Ta5W (P4/mmm, #123)
functional: PBEsol
remark: without LO-TO splitting
top optical phonon: 180 cm-1

HfSnTe3S (P-1, #2)
functional: PET-OMat-S (machine-learned potential)
remark: doubtful: it includes the strain energy of another functional's geometry
energy of mixing from HfSnS4 and HfSnTe4 in the C2/m structure: -2.735 meV/atom

Sc6BiSbPS3 (C2, #5)
functional: PBEsol
bulk modulus: 87 GPa

RuRhGaGe (F-43m, #216)
functional: OFR2
energy of formation: -0.39 eV/atom

LiZr3 (Pmmn)
functional: HSE06
density of states within about 0.2 eV of the Fermi level: 0.794 states/eV per atom

Cs2RbI3 (P-3m1, #164)
functional: HSE06
density: 3.559 g/cm³
mean distance to the nearest neighbour: 3.826 Å
lattice constant a: 5.436 Å
lattice constant c: 13.35 Å
mean distance from the I site to its 6 nearest neighbours: 3.848 Å

SrMg2TeO6 (R-3, #148), at a pressure of 7.5 GPa
functional: QSGW
calculated smallest direct gap: 7.878 eV

ScAlCl6 (C2, #5), using the YAlCl6 cell parameters
functional: rVV10
remark: without LO-TO splitting
top optical phonon: 353 cm-1